* O interstitial defect in a low-density amorphous InGaZnO₄ network (4.75 g cm⁻³), at a site where it rests at charge 0 as a peroxide ion, with O bonded to Zn at 1.95 Å, In at 2.15 Å, and O bonded to Zn at 2.12 Å, In at 2.29 Å, In at 2.31 Å, Fermi level at the conduction band minimum, against ½O2: HSE (remark: a learned potential made the glass; not checked against measurements, and a related check on crystals missed; one site in one model) charged-state formation energy (q = 0) 0.96 eV, charged-state formation energy (q = -2) -1.16 eV
* AlMe3 adsorbed on α-cristobalite SiO2(101) with 4.9 Si-CH3 per nm², molecular adsorption, coverage 0.61 nm⁻²: r2SCAN+rVV10 smallest interatomic distance between non-bonded adsorbate Al and surface H atoms 2.36 angstrom